tantalum niobium selenide (TaNbSe) (P4mm, no. 99) (P4mm order with 27% unlike pairs) was studied in HSE03 (remark: doubtful: it includes the strain energy of another functional's geometry), where its energy relative to the P4mm order with 54% unlike pairs equals 3.189 meV/atom.